Computed values

When a free-standing (110) film of 2 cation layers cut from non-polar orthorhombic (Pbcn) HfO2 (indexed on a 4.9 × 5.7 × 5.2 Å cell, bare) is calculated with r²SCAN+rVV10 (remark: not checked against measurements), the interlayer spacing between cation layers 1 and 2 (numbered from the surface, averaged over both faces) is 3.679 Å. When a free-standing Hf0.5Zr0.5O2 slab (parent phase: monoclinic P21/c, orientation: (001), cation layers: 4) (Hf/Zr/Hf/Zr plane sequence, 2 O replaced per side per 27 Å² cell, with 2 F for every O removed) is calculated with r²SCAN+rVV10 (remark: not checked against measurements), the cation interlayer distance d_1,2, counted from the higher-vacuum-level face is 2.640 Å, the cation interlayer distance d_2,3, counted from the higher-vacuum-level face is 2.603 Å and the cation interlayer distance d_3,4, counted from the higher-vacuum-level face is 2.644 Å.